DFT results

PbFCl-type bismuth oxybromide, under uniaxial strain of +1.5% in the [100] direction, other dimensions fixed; r2SCAN+D3(BJ); average electron effective mass: 0.37 mₑ
SrAl2Se4 in Cccm, on the lattice of SrGa2Se4; r2SCAN (remark: doubtful); average electron effective mass: 0.23 mₑ